Calculated properties

crystal & space group & system & method & distance from the Sr atom to its nearest neighbour, Se (charge 0) [Å] & displacement of the Sr atom from the lattice site (charge 0) [Å] & distance from the Sr atom to its nearest neighbour, Se (charge -1) [Å] & displacement of the Sr atom from the lattice site (charge -1) [Å] \\
\hline
2H-WSe$_{2}$ & P6$_{3}$/mmc & Sr-on-W substitution & HSE & 2.78 & 0.04 & 2.77 & 0.02 \\